Calculated properties

We ran LC-ωPBE-D3(BJ)/SMD//B3LYP-D4 on the aqueous cleavage of the Ge-O bond of GeH2(GeH3)-OH (a cluster model of germanium) by HF with H3O⁺ (associative mechanism, 3 additional explicit waters, preformed etchant complex at 1 mol/L) (remark: this method missed its lab check; the change with temperature is unreliable; rough, as its top isn't a saddle) and found that its lg(k/s⁻¹) per bond from Eyring theory at 80 °C and c(preassociated etchant) = 1 mol/L is 9.4.
When Pd_Ti in rutile (titania) (charge +1, spin 1/2, about C1 symmetry, nucleus: Ti with 6 O at 1.89 to 2.04 Å, 4.57 Å from the atom with the most spin) is calculated with r²SCAN on HSE06 geometries (remark: not checked against measurements; a lower, rearranged state exists), the e²qQ/h of ⁴⁷Ti is -15.9 MHz.
We ran DFT (PBEsol) on the band of the bend of OH bonded to Si (mixed with the Si-O stretch of OH bonded to Si; motion of the slab's own bonds; one mode per cell) at the reacting site before the step O-H* + SiMe3(NMe2) → O-SiMe3* + HNMe2 on Si0.5Ge0.5(100) with OH bonded to each dimer's Si and H bonded to its Ge, alternating from side to side along the dimer row (supercell cross-section 1.2 nm²) (remark: one random arrangement of the alloy) and found that its harm. freq. is 858 1/cm.
When As on Si's site next to interstitial N in 4H-SiC (P63mc) (in its lowest form at each charge) is calculated with HSE06 hybrid DFT (remark: the pair may not be bound; not checked against measurements), the algebraically smallest eigenvalue of Pij, the elastic dipole tensor, in the +2 charge state with EF at the valence-band edge (positive if the crystal expands) is 9.1 eV, the median eigenvalue of Pij for q = +2 and EF = Ev (positive = lattice expansion) is 14.1 eV and the most positive principal value of the elastic dipole tensor for charge state +2, Fermi level pinned at the VBM (positive for an expansive defect) is 32.1 eV.
We ran r²SCAN (VASP) on Cu in an interstitial site at the coherent twin boundary with (111) twin plane in boron phosphide (F-43m, no. 216) (rotation twin, q = +1) (remark: not checked against measurements; uncertain by about 0.005 eV from the potential step across the fault) and found that its minimum segregation energy over sites in the planar fault, for the side of the polar fault on which the defect has the lower energy, negative if bound to the fault is 0.037 eV and its dopant segregation energy at the most favorable site near the fault, taken from the side of the polar fault with the lower dopant energy, negative values meaning segregation is favored is -0.001 eV.
When K_Zr in ordered Hf0.5Zr0.5O2 (P-1, no. 2) (alloy with an ordered atomic arrangement) is calculated with HSE06 hybrid DFT, the shortest K–O bond length, q = +1 is 2.30 angstrom, the Δr(K) from the lattice site, q = +1 is 0.35 angstrom, the shortest K–O bond length, q = 0 is 2.30 angstrom, the Δr(K) from the lattice site, q = 0 is 0.23 angstrom, the shortest K–O bond length, q = -1 is 2.33 angstrom and the Δr(K) from the lattice site, q = -1 is 0.20 angstrom.
We ran HSE06 on r²SCAN geometries on an In atom (bonded to 6 O; 2.56 Å from the defect) at interstitial H (charge -1; as a hydroxyl; nearest metals In at 2.6 Å, In at 2.7 Å, In at 2.8 Å, Zn at 3.2 Å and In at 3.2 Å) in a-InGaZnO (In:Ga:Zn = 4:1:1) (remark: such values missed their lab check, which had only other elements; a learned potential made the glass; it may ionize in a larger cell; metals trap two of the electrons, and in HSE06 such forms are almost never as stable as charge +1) and found that its ¹¹⁵In quadrupolar coupling constant C_Q is -162 MHz.
When a Si atom (bonded to 3 H and N; one of 3 alike) of intact adsorbed trisilylamine on bare (100)-oriented germanium surface with asymmetric dimers in a primitive (2×2) pattern (surface coverage 0.78 nm⁻²) is calculated with PBEsol ΔSCF on r²SCAN+rVV10 geometries (remark: its lab check passed, but had no case like this; at best metastable, as a reacted form is lower), the Si 2p3/2 core ionization energy (relative to the vacuum level of the surface with no adsorbate, calibrated using one experimental peak) is 106.27 eV.
We ran DD-PBE0 on HSE06 geometries on a nearest-neighbor H_i–Zn_Sn pair in rutile stannic oxide (charge 0, spin 1/2, about C1 symmetry, nucleus: Sn with 6 O at 2.01 to 2.07 Å, 4.72 Å from the atom with the most spin) and found that its atomic spin population (Voronoi partitioning) is 0.000 electrons.
When gaseous YCp2H (name: bis(cyclopentadienyl)hydridoyttrium) is calculated with binary-encounter-Bethe (BEB) theory on Hartree-Fock orbitals with an ωB97M-V threshold (remark: not checked against measurements), the Maxwell-averaged electron ionisation rate coefficient ⟨σv⟩ at Te = 2 eV is 1.4e-15 m³/s, the Maxwell-averaged electron ionisation rate coefficient ⟨σv⟩ at Te = 3 eV is 8.8e-15 m³/s, the Maxwell-averaged electron ionisation rate coefficient ⟨σv⟩ at Te = 5 eV is 4.6e-14 m³/s and the Maxwell-averaged electron ionisation rate coefficient ⟨σv⟩ at Te = 10 eV is 2e-13 m³/s.
We ran PBEsol at r²SCAN's lattice on a vacancy of Cu next to interstitial H in Cu2O (Pn-3m) (charge 0, C3v symmetry, local vibrational mode: the highest of 5, mainly a stretch of O-H) (remark: may depend on the cell's size and k-points) and found that its harm. freq. is 2022 1/cm.
We ran RPBE at r²SCAN's lattice on a nearest-neighbor Li_i–B_Ga pair in wurtzite gallium(III) nitride (charge +1, Cs symmetry, local vibrational mode: the highest of 9) and found that its harm. freq. is 868 1/cm.
When GaCl3 adsorbed at the bare (-111) face of monoclinic HfO2 (molecular adsorption, coverage 0.76 nm⁻²) is calculated with ωB97M-V//r²SCAN+rVV10 (remark: not checked against measurements; counts from the monomer, though the vapour can be largely dimers), the energy of adsorption, negative when adsorption is favorable is -3.13 eV.
When a free-standing [10-10] nanowire (d = 0.47 nm) of Ni2Al3 (P-3m1, no. 164) (9 atoms/cell, cell formula Al5Ni4) is calculated with PBEsol on rescaled r²SCAN geometries (remark: not checked against measurements; partly reconstructed from the ideal cut), the per-atom excess energy E_exc vs. bulk (0 K, extra atoms vs. Ni metal) is 1.486 eV atom⁻¹ and the nominal-area surface energy γ (0 K, excess atoms at the chemical potential of bulk Ni metal) is 2.08 J/m².
When a stack of two WSSe monolayers with opposing dipoles (Se-W-S/S-W-Se) in the AbA BcB arrangement (compressed along the stacking direction at 4 GPa, stacking written bottom first, anions in caps) is calculated with HSE06 on r²SCAN+rVV10 geometries (remark: not checked against measurements), the calculated Eg is 1.3 eV.
We ran RPBE on intergranular diffusion of Cl along the Σ5 (210)[001] symmetrical tilt boundary in fcc Au (remark: the same calculation in r2SCAN missed its lab check) and found that its segregation energy referenced to the solute's lowest-energy site in bulk Au (negative values favor segregation) is -0.53 eV.
We ran HSE06 on r²SCAN geometries on a Zn atom (bonded to 4 O; 3.09 Å from the defect) at interstitial H (charge -1; as a hydroxyl; nearest metals Zn at 2.4 Å, Ga at 2.4 Å, Zn at 2.5 Å, Zn at 2.7 Å and Zn at 2.7 Å) in amorphous Ga-Zn oxide (Ga:Zn = 1:5) (remark: such values missed their lab check; a learned potential made the glass; metals trap two of the electrons, and in HSE06 such forms are almost never as stable as charge +1; includes a lasting rearrangement of the glass) and found that its ⁶⁷Zn quadrupole coupling C_Q (eQV_zz/h) is 25.8 MHz.
We ran optB88-vdW on rev-vdW-DF2 geometries on an ordered monolayer of the carboxylic acid C9H18O2 (R-COOH → RCOO* + H*, R = octyl, H* on a surface anion) on bare tetragonal SrTiO3(001), SrO-ended (grafting density 4.95 molecules/nm², 3 per simulation cell) (remark: this kind of calculation missed its lab check; such changes were mostly too negative) and found that its work function change upon coating (vacuum level shift, no band bending) is 2.02 eV.
We ran rev-vdW-DF2 on r²SCAN+rVV10 geometries on one Ar atom in a-GeSe (most stable location in one simulation box, center-to-nearest-atom distance in undisturbed glass: 3.36 Å, shortest contact: Ar···Se 3.46 Å) (remark: not checked against measurements; a learned potential made the glass) and found that its E_sol (vs. free gas, < 0 if bound) is -0.17 eV.
We ran CCSD(T)//ωB97X-D3(BJ) on the gas-phase dissociative ionization e⁻ + ScEt3 → ScEt2⁺ (rearranged) + C2H5 + 2 e⁻ (remark: not checked against measurements) and found that its thermodynamic threshold energy at 0 K is 8.32 eV.
When the reaction B-O + CH3OH → B-OCH3 + H-O of one molecule with one B-O bond in BPSG (Si28B6P4O75 model, Si:B:P = 14:3:2) (for one 1.38 Å B–O bond chosen for a low-energy transition state, attacked B bonded to 3 O, leaving O bonded to 1 B and 1 Si with a bond angle of 127°) is calculated with transition-state theory on r²SCAN+rVV10 (remark: not checked against measurements; the glass is a bond-switching model; no tunnelling or back reaction), the log10 of the frequency factor in s⁻¹ at 25 °C, zero-point term included is 14.4, the log10 of the reaction rate constant k in s⁻¹ at 400 °C, starting from the molecular precursor state beside the bond is 5.9, the base-10 logarithm of the per-bond reaction rate in s⁻¹ under equilibrium with the gas phase (p = 1 bar, T = 400 °C) is 1.9, the log10 of the frequency factor in s⁻¹ at 400 °C, zero-point term included is 13.3, the log10 of the reaction rate constant k in s⁻¹ at 900 °C, starting from the molecular precursor state beside the bond is 8.7 and the base-10 logarithm of the per-bond reaction rate in s⁻¹ under equilibrium with the gas phase (p = 1 bar, T = 900 °C) is 3.0.
When the band of the antisymmetric Si-N stretch of NH2 bonded to two Si (mixed with the bend of NH bonded to two Si; 2 modes per cell) at the reacting site after the step N-MoF5* + N2H4 → N-MoF4(NHNH2)* + HF (earlier: MoF6 binds at N-H and loses F as HF; one surface proton had also moved) on β-Si3N4(0001) with NH2 and NH coverages of 6.0 and 6.0 nm⁻² (supercell cross-section 1.5 nm²) is calculated with DFT (PBEsol) (remark: not checked against measurements; the product may have lower forms; less sure, as it couples to atoms that were held), the infrared intensity per cell for polarization perpendicular to the surface is 3.2 km/mol.
When the reaction O-H* + Sn(NMe2)4 → O-Sn(NMe2)3* + HNMe2 (first ligand exchange) on hydroxylated m-ZrO2 ((-111)) with surface densities of 2.3 terminal OH, 2.3 bridging OH and 2.3 H2O per nm² (periodic surface cell, 1.33 nm²) is calculated with RPBE//r²SCAN+rVV10 (remark: not checked against measurements), the E_ads of the unreacted molecule (negative = bound) is 0.87 eV, the E_rxn (separated products vs. separated reactants) is 0.68 eV, the reaction energy ΔE, separated reactants → separated products, at the most favorable site found is 0.50 eV, the energy change from separated reactants to products still adsorbed on the surface is 0.82 eV and the E_des of the gaseous product is -0.14 eV.
We ran DD-RSH-CAM on Zr on Mg's site in MgAl2O4 spinel (Fd-3m) (remark: less sure for a partly filled d or f shell; the host's gap may be too wide) and found that its (2+/+) double donor level above the valence band is 6.58 eV, its (2+/+) double donor level below the conduction band is 2.65 eV, its (+/0) donor level above the valence band is 7.81 eV and its (+/0) donor level below the conduction band is 1.42 eV.
We ran HSE06 hybrid DFT on a nearest-neighbor B_Al–B_Al pair in wurtzite aluminum nitride (P6_3mc, no. 186) (charge +1, spin 1/2, about C1 symmetry, nucleus: B with 4 N at 1.60 to 1.66 Å, part of the defect, 1.6 Å from the atom with the most spin) (remark: in a test radical the isotropic part was over 25% off the all-electron value) and found that its principal ¹¹B hyperfine coupling constant of smallest magnitude is -17.7 MHz, its intermediate-magnitude principal value of the ¹¹B hyperfine tensor is -24.9 MHz, its largest-magnitude principal value of the ¹¹B hyperfine tensor is -26.2 MHz and its core contribution to A_iso(¹¹B) is 2.12 MHz.
When thermal ALD of Pt on Pt(111) from Pt(CH3)3Cp, then O2, then NH3 (doses: 10 Pa for 2 s then 100 Pa for 10 s then 100 Pa for 10 s, with 5 s purges) is calculated with a mean-field microkinetic model on RPBE//rev-vdW-DF2 (worse than guessing on published processes) (remark: this model missed its lab check; the precursor already loosens a ligand as it lands; the model has no sink for the precursor's carbon, so any that stays limits growth; etching; that may be false, as this functional puts deposition too far uphill), the net number of Pt atoms deposited per unit area per cycle at 300 °C is -0.22 atoms/nm².
When an O atom (bonded to 2 In, 1 Ga and 1 Zn; 2.96 Å from the defect) at an O vacancy (charge 0; the missing O was bonded to 2 Ga and 1 Zn; nearest metals Ga at 1.3 Å, Zn at 1.9 Å, Ga at 2.7 Å, Zn at 2.8 Å and In at 3.4 Å) in a-InGaZnO (In:Ga:Zn = 2:1:2) is calculated with r2SCAN meta-GGA (remark: not checked against measurements; a learned potential made the glass; includes a lasting rearrangement of the glass; with the core hole its sign may differ), the initial-state O 1s core-level binding energy shift relative to the O average in the defect-free film is -0.31 eV and the change in the atom's initial-state O 1s binding energy on introducing the defect is 0.11 eV.
When the reaction 5 HfSi(s) + Si2Cl6(g) → 7/2 HfSi2(s) + 3/2 HfCl4(g) is calculated with rev-vdW-DF2 (remark: this method missed its lab check, putting depositions too far uphill), the electronic energy of reaction is -1.90 eV, the ΔG_rxn (200 °C, each gas at 1 bar) is -2.44 eV, the ΔG_rxn (300 °C, each gas at 1 bar) is -2.53 eV and the ΔG_rxn (400 °C, each gas at 1 bar) is -2.63 eV.
When B solute at a Σ27 [1-10](115) symmetric tilt GB in FCC Cu (1 solute atom per 1.00 nm²) is calculated with RPBE (remark: only its sign in r2SCAN was checked against measurements), the Rice-Wang strengthening energy per solute atom (positive = strengthening, negative = embrittling), solute in its most stable site on either fracture surface is 0.04 eV.
When a nearest-neighbor Va_Zn–Ga_Zn pair in wurtzite zinc(II) oxide (total magnetic moment 2 μB for q = +1 and 1 μB for q = 0) is calculated with r2SCAN meta-GGA (remark: less sure for a partly filled level; one charge would lose its carrier to a band; from an extrapolated curve; such barriers missed their lab check, and real ones can be far lower), the classical electron capture barrier at charge +1 from the configuration coordinate diagram is 1.33 eV.
When InGaZnO4 (R3m) with Ta on 4% of the Ga sites (4.9×10²⁰ cm⁻³) (crystal with Ga and Zn in separate layers, periodic array of neutral dopants, at the undoped r2SCAN lattice, no spin-orbit coupling) is calculated with r2SCAN meta-GGA (remark: not checked against measurements), the average energy of the second-lowest Ta d state in the conduction band above the valence-band edge is 4.31 eV, the second-lowest Ta d resonant band minimum in the conduction band relative to the VBM is 4.23 eV, the highest energy of the second Ta d-like level from the bottom in the conduction band above the top of the valence band is 4.37 eV, the fractional occupation of the second-lowest Ta d level in the CB is 0.0 % and the Ta projection of the second-lowest Ta d-like band in the CB is 45 %.
We ran r²SCAN+rVV10 on a 6-layer stack of BN in Ab Bc Ca Bc Ca Ab stacking (stacking notation starts at the bottom, capitals mark anions) and found that its van der Waals gap between the facing atomic planes of layers 1 and 2 from the bottom is 3.277 angstrom, its van der Waals gap between the facing atomic planes of layers 2 and 3 from the bottom is 3.263 angstrom, its van der Waals gap between the facing atomic planes of layers 3 and 4 from the bottom is 3.258 angstrom, its van der Waals gap between the facing atomic planes of layers 4 and 5 from the bottom is 3.261 angstrom and its van der Waals gap between the facing atomic planes of layers 5 and 6 from the bottom is 3.277 angstrom.